Computed values

Crystal & Theory & Work of interfacial separation [J m-2] & Shortest nearest-neighbor distance across the interface [Å] & Interface dipole barrier [eV] \\
\hline
BaSnO3(100) [Pm-3m]/BaZrO3(100) [Pm-3m] interface & r2SCAN+rVV10 & 3.11 & 2.03 & 1.89 \\